Computed values

Task: estimate the DFT (PBE) result for the (110) surface of Fe2CoPd (P4/mmm) (5.8 Å film).
Answer: surface energy σ 1.9 J m-2

Q: What does PW91 give for a (11$\bar{2}$0)-oriented surface of trigonal Mg$_3$HgSTe$_3$ (P3m1) (film thickness 4.5 Å) (remark: doubtful: it includes the strain energy of another functional's geometry)?
A: The surface energy σ is 0.3 J m-2.

Q: What does revTPSS give for a (11$\bar{2}$0)-oriented surface of rhombohedral Al$_4$PAs$_2$Sb (R3m) (film thickness 6.1 Å) (remark: doubtful: it includes the strain energy of another functional's geometry)?
A: The surface energy σ is 0.7 J m-2.

Task: estimate the DFT (PBE) result for a (001)-oriented surface of orthorhombic zirconium titanium nitride ZrTi$_4$N$_5$ (Immm) (film thickness 7.6 Å).
Answer: surface energy σ 2.6 J m-2

Task: estimate the PBE+D3 result for the (11-20) surface of AuCd (P-6m2) (6.1 Å film) (remark: doubtful: it includes the strain energy of another functional's geometry).
Answer: surface energy σ 1.1 J m-2

Task: estimate the DFT (PBE) result for the (100) surface of TaAsP (C2/m) (11.9 Å film) (remark: doubtful: it includes the strain energy of another functional's geometry).
Answer: surface energy σ 1.6 J m-2

Q: What does DFT (PBEsol) give for the (010) surface of Na2MnCl4 (Pbam) (5.9 Å film)?
A: The surface energy σ is 0.3 J m-2.

Task: estimate the DFT-LDA result for a (001)-oriented surface of tetragonal AuSn$_2$ intermetallic (I4/mmm) (film thickness 12.9 Å).
Answer: surface energy σ 0.4 J m-2

Q: What does PBE+D3 give for a (11$\bar{2}$0)-oriented surface of rhombohedral indium aluminum oxide InAlO$_3$ (R3m) (film thickness 9.7 Å) (remark: doubtful: it includes the strain energy of another functional's geometry)?
A: The surface energy σ is 1.5 J m-2.

Task: estimate the PET-OMat-S (machine-learned potential) result for the (010) surface of HfVSi4 (Amm2) (5.4 Å film).
Answer: surface energy σ 1.8 J m-2

Q: What does MACE-MPA-0+D3(BJ) (machine-learned potential) give for a (0001)-oriented surface of α-quartz germanium oxide (P3$_2$21) (film thickness 9.5 Å)?
A: The surface energy σ is 0.8 J m-2.

Task: estimate the SCAN result for the (010) surface of Ta2O5 (Cmmm) (6.6 Å film) (remark: doubtful: it includes the strain energy of another functional's geometry).
Answer: surface energy σ 0.8 J m-2

Task: estimate the DFT (PBEsol) result for a (110)-oriented surface of tetragonal RuNiGaAl intermetallic (P4mm) (film thickness 8.4 Å).
Answer: surface energy σ 1.9 J m-2

Task: estimate the DFT (PBEsol) result for a (010)-oriented surface of orthorhombic potassium sodium chloride K$_3$Na$_2$Cl$_5$ (Immm) (film thickness 6.1 Å).
Answer: surface energy σ 0.1 J m-2

Task: estimate the MS2 result for the (110) surface of MgO (Fm-3m) (12.0 Å film) (remark: doubtful: it includes the strain energy of another functional's geometry).
Answer: surface energy σ 2.4 J m-2
In experiments on MgO (Fm-3m), the mean surface energy is 1 J/m² (298 K, in vacuum).

Q: What does AM05 give for a (001)-oriented surface of monoclinic iridium cobalt silicide IrCoSi$_2$ (P2$_1$) (film thickness 18.5 Å) (remark: doubtful: it includes the strain energy of another functional's geometry)?
A: The surface energy σ is 1.8 J m-2.

Q: What does PET-OMat-S (machine-learned potential) give for a (100)-oriented surface of D023-ZrGa$_3$ (I4/mmm) (film thickness 8.0 Å)?
A: The surface energy σ is 1.2 J m-2.

Task: estimate the rigid-ion Morse (force field) result for the (110) surface of rock-salt CaO (Fm-3m) (5.1 Å film).
Answer: surface energy σ 1.5 J m-2
In experiments on CaO (Fm-3m), the mean surface energy is 1.31 J/m² (298 K, surface enthalpy).

Task: estimate the DFT (PBE) result for a (001)-oriented surface of E-phase TiNiSi (film thickness 3.5 Å).
Answer: surface energy σ 2.3 J m-2

Task: estimate the MACE-MPA-0 (machine-learned potential) result for a (100)-oriented surface of anti-K2NiF4-type Ca$_4$P$_2$O (film thickness 6.7 Å).
Answer: surface energy σ 0.8 J m-2

Task: estimate the DFT (PBE) result for a (11$\bar{2}$0)-oriented surface of trigonal magnesium germanium nitride (P3m1) (film thickness 9.6 Å) (remark: doubtful: it includes the strain energy of another functional's geometry).
Answer: surface energy σ 1.1 J m-2

Task: estimate the r2SCAN meta-GGA result for a (001)-oriented surface of tetragonal silver tungsten oxide Ag$_4$WO$_4$ (I4/mmm) (film thickness 7.3 Å).
Answer: surface energy σ 0.6 J m-2

Q: What does PET-MAD-S 1.6 (machine-learned potential) give for a (0001)-oriented surface of trigonal iridium zinc silicide Ir$_2$ZnSi$_2$ (P$\bar{3}$m1) (film thickness 16.5 Å)?
A: The surface energy σ is 1.6 J m-2.

Task: estimate the PET-OMat-S (machine-learned potential) result for the (110) surface of PbBi (P4/mmm) (15.0 Å film).
Answer: surface energy σ 0.3 J m-2